With HSE, we obtain for near-interfacial V_O in an amorphous HfO$_2$/In$_2$O$_3$ bilayer, both layers amorphous (0.6 Å into the amorphous In2O3 from interface 1) (remark: one site in one model; one charge is only metastable; includes a wider rearrangement of the stack; a lower structure may be missing; this method missed its lab check) a (+2/+1) charge transition level above the a-In$_2$O$_3$ VBM of 3.78 eV.